SevenNet-0 (machine-learned potential) run on CeAgCd₂ (P4₂/mmc) finished: cell volume per atom = 24.2 Å³ per atom
DFT-r2SCAN run on Li₂SrGeSe₄ (I-42m) finished: cell volume per atom = 24.3 Å³ per atom
DFT-r2SCAN run on Pb3ZnS4 (P-43m) finished: cell volume per atom = 31.0 Å³ per atom
DFT-PBEsol run on Cs₂LiLuI₆ (Fm-3m) finished: cell volume per atom = 40.2 Å³ per atom